DFT results

Formula  Theory  Interface energy [J/m²]
Dy on 4H-SiC(000-1)  DFT-r2SCAN  0.74
Nb3Ga2 on N-terminated diamond(110)  DFT-r2SCAN  5.91
Ni3Si on Si(001), with segregated W  DFT-r2SCAN  0.80
Ge(100) covered by Sc2Sb  DFT-r2SCAN  -0.39
ZnO(0001) covered by NbZn3  DFT-r2SCAN  1.07
InGaP2(110) covered by ZrAl3  DFT-r2SCAN  0.87
MgRh on diamond(110)  DFT-r2SCAN  3.70
Re on ZnO(000-1)  DFT-r2SCAN  0.39
CdTe(110) covered by HfRh  DFT-r2SCAN  0.39
AlP(110) covered by AuGa  DFT-r2SCAN  0.78
Ga2AsSb(001) covered by NbAl3  DFT-r2SCAN  1.29
PtSn4 on Ga2AsP(110)  DFT-r2SCAN  0.67
GaN(10-10) covered by Au  DFT-r2SCAN  1.48
GaN(000-1) covered by Pd3B  DFT-r2SCAN  1.33
CdS(10-10) covered by Li  DFT-r2SCAN  -4.27
Mo2B on 6H-SiC(0001)  DFT-r2SCAN  2.36
TiRh3 on AlP(001)  DFT-r2SCAN  0.12
InAlAs2(110) covered by BaSi6  DFT-r2SCAN  -0.23
Si(111) covered by YS  DFT-r2SCAN  0.52
3C-SiC(110) covered by Au2Bi  DFT-r2SCAN  1.88
α-Ga2O3(11-20) covered by NbRh  DFT-r2SCAN  -1.67
LaGe on Cd2SeTe(001)  DFT-r2SCAN  -0.94
SiGe(100) covered by NiSb2  DFT-r2SCAN  0.76
Si(100) covered by Zr3Si2, with Ga segregated at the interface  DFT-r2SCAN  0.83